Calculated properties

Sb₄SSeTe₄ in #8 / rVV10 / E_form: -0.16 eV/atom
Sr₂MgP₂ in #36 / vdW-DF3-opt2 / E_form: -1.11 eV/atom
Ba₂Rh in #164 / DFT (r2SCAN) / E_form: -0.18 eV/atom
In₇P₄As₂Sb in #160 / WC (remark: doubtful: it includes the strain energy of another functional's geometry) / E_form: -0.16 eV/atom